We ran PBEsol on HSE06 geometries on a vacant Zn site (Va_Zn) in zinc monoxide (charge +1, spin 3/2, about C3v symmetry, nucleus: Zn with 4 O at 1.96 to 1.98 Å, 4.84 Å from the atom with the most spin, mean of 6 alike) (remark: the sign means little, as η is near 1) and found that its quadrupole coupling eQVzz/h of ⁶⁷Zn is 1.82 MHz.
We ran PBEsol on HSE06 geometries on the complex formed by Zn on the Ga site and Zn on the Ga site (Zn_Ga–Zn_Ga) in indium gallium zinc oxide [P2/m] (Ga and Zn ordered in rows, charge -1, spin 1/2, about Cs symmetry, nucleus: Zn with 4 O at 1.96 to 2.04 Å, part of the defect, 2.04 Å from the atom with the most spin, mean of 2 alike) and found that its quadrupole coupling eQVzz/h of ⁶⁷Zn is 10.2 MHz and its net spin on the atom (in its Voronoi cell) is 0.008 electrons.